Computed values

Within rev-vdW-DF2, the reaction Cu(cod)* → Cu(cyclo[CH2CH2CHCHCH2CHCHCH])* + H* on Cu(111) (cod: 1,5-cyclooctadiene) (remark: the barrier may be too low, as DFT didn't follow the whole path) is found to have a carbon-hydrogen distance in the activated complex (bond being broken) of 1.77 Å, a transition-state imaginary-mode wavenumber with immobile slab atoms, sign dropped of 686 cm⁻¹, a total net Bader charge of the adsorbed species in the TS geometry of 0.22 e and a zero-point energy correction to the forward activation energy of -0.19 eV.
Within HSE06-D3(BJ)//r2SCAN+rVV10, the reaction O-SiMe3* + O → O-SiMe2(CH2)* + OH (hydrogen abstraction by a radical; following O-H* + SiMe3(NMe2) → O-SiMe3* + HNMe2; the grafted Si is bonded to one O of the surface) on low-cristobalite SiO₂(101) with 4.9 single silanol groups per square nanometre (1.63 nm² cell) (remark: not checked against measurements) is found to have an Ea from the adsorbed state of 0.17 eV, a ΔETS with reactants at infinite separation as reference of 0.17 eV, a reverse barrier from the adsorbed products of 0.32 eV and an energetic span of the reaction path, desorption included (largest rise from any state to a later one) of 0.17 eV.
AlHF2 adsorbed on Al/Ni-terminated NiAl(110) was studied in rev-vdW-DF2, where its ZPE change on adsorption equals 0.03 eV, its net Bader charge of the adsorbate equals -0.08 e, its work function shift on adsorption at 1 adsorbate per 0.94 nm² equals 0.53 eV and its ω_max of the adsorbate (harmonic) equals 1627 cm⁻¹.
Within TASK, a Si dangling bond (backed by three Si, a model of the Pb1 centre) near the interface of nitrided SiO₂/Si(001) (0.6 Å into the Si from interface 2) (remark: one site in one model; shallow levels aren't counted) is found to have a stable defect charge at EF − EV = 0, with EV that of Si of 0.00 e and a stable charge state at the Si CBM of -1 e.
an adlayer of OH on Al-terminated Al3Ti(110) (1.4 nm² cell) was studied in r2SCAN+rVV10//rev-vdW-DF2 (remark: not checked against measurements), where its average formation energy per adsorbate with respect to H₂O and H₂ gases, 0.7 adsorbates/nm² equals -1.36 eV.
gaseous FeO(OH)2 (name: dihydroxooxoiron) was studied in ωB97M-V//ωB97X-D3(BJ) (remark: not checked against measurements; the double hybrid and the other functionals disagree), where its adiabatic electron affinity Eea equals 2.85 eV.
the midpoint of the 1/6[112̄](111) slip path in a random fcc Au₀.₉₁₇Pt₀.₀₈₃ alloy (without segregation) was studied in RPBE on r2SCAN geometries (remark: not checked against measurements), where its generalized stacking fault energy (GSFE) equals 80.5 mJ/m².
Within ωB97M-V/SMD//B3LYP-D4, the aqueous cleavage of the Si-O bond of Si(OSi(OH)3)F2-OSi(OH)3 (a cluster model of SiO2) by HF with H3O⁺ (3 further explicit waters, etchant at 1 mol/L, its parts already together, associative path) (remark: this method missed its lab check) is found to have a ΔG‡ at 25 °C (maximum rise in G from the reactants or any prior minimum) of 46.8 kJ/mol and a log10 of the Eyring rate constant per bond (s⁻¹) at 25 °C and 1 M preassociated etchant of 4.6.
Within DD-RSH-CAM, nitrogen at an interstitial site (Nᵢ) in cubic Y₂O₃ (remark: a lower state may be missing; a charge may not be stable; the host's gap may be too wide; this method missed its lab check) is found to have a (+1/+2) level relative to the valence band maximum of 3.09 eV, a (+1/+2) level's depth below the conduction band minimum of 3.99 eV, a (0/+1) level relative to the valence band maximum of 3.16 eV and a (0/+1) level's depth below the conduction band minimum of 3.92 eV.
Within r2SCAN+rVV10//rev-vdW-DF2, C2H2 adsorbed on Si-terminated hexagonal MoSi2(10-11) (remark: the same calculation in rev-vdW-DF2 missed its lab check) is found to have an Ead (negative = bound) of -2.99 eV and a formation energy referenced to gas-phase CH₄ and H₂ of 1.92 eV.
Within r2SCAN, the boron self-interstitial (Bᵢ) in c-BN (in its lowest form at each charge) (remark: not checked against measurements) is found to have a (+1/+3) level relative to the valence band maximum of 1.50 eV, a pressure coefficient of ε(+3/+1) − EV of 9 meV/GPa and a d(EC − ET)/dp, +3/+1 level of -6 meV/GPa.
Within rev-vdW-DF2//r2SCAN+rVV10, OH adsorbed on CH₃-terminated Si(111), with one CH₃ on each top Si atom (coverage 0.87 per nm², intact) (remark: not checked against measurements; a bond of the surface opens) is found to have an energy of adsorption, negative when adsorption is favorable of -1.57 eV.
gaseous MoCl3(NMe2)⁻ (quartet, anion of: trichloro(dimethylamido)molybdenum) was studied in ωB97X-D3(BJ), where its Hirshfeld atomic charge of Mo equals 0.46 e, its least positive Hirshfeld partial charge among the chlorine atoms equals -0.40 e, its maximum Hirshfeld partial charge among the Cl atoms equals -0.38 e, its sum of Hirshfeld atomic charges in the dimethylamido ligand equals -0.27 e, its Hirshfeld spin population on the Mo atom equals 2.53 and its minimum Cl atomic spin population (Hirshfeld) equals 0.11.
an O vacancy in amorphous InGaZnO4 (cooled at 270 K/ps) (168-atom sample no. 6) was studied in DD-PBE0 + transition-state theory with r2SCAN prefactors (remark: a learned potential made the glass; not checked against measurements), where its defect diffusivity at 100 °C in charge state +2, as log10(D in cm²/s) equals -18.9, its defect diffusivity at 200 °C in charge state +2, as log10(D in cm²/s) equals -15.1, its defect diffusivity at 300 °C in charge state +2, as log10(D in cm²/s) equals -12.7 and its defect diffusivity at 400 °C in charge state +2, as log10(D in cm²/s) equals -11.0.
The reaction P-O + NH3 → P-NH2 + H-O of one molecule with one P-O bond in phosphosilicate glass (PSG) with P:Si = 1:8 (Si₃₂P₄O₇₄ model) (at one 1.59 Å bond picked for a low transition state, with the attacked P bonded to 4 O, and the leaving O to 2 P at an angle of 132° to the bond) was studied in rev-vdW-DF2 on r2SCAN+rVV10 geometries (remark: not checked against measurements; the glass is a bond-switching model), where its pre-reactive complex energy relative to the separated reactants (free molecule and empty glass) equals -0.25 eV.
Within harmonic transition-state theory on optB88-vdW//rev-vdW-DF2, CH₂NH(ads) → CH₂(ads) + NH(ads) on Si-terminated t-WSi₂(112) (remark: the same calculation in rev-vdW-DF2 missed its lab check on barriers) is found to have a log10(kf/s⁻¹) at 200 °C of 0.2, a log10(kf/s⁻¹) at 300 °C of 2.5, a log10(kf/s⁻¹) at 400 °C of 4.1 and a log10 of the reactive sticking probability at 300 °C of -0.1.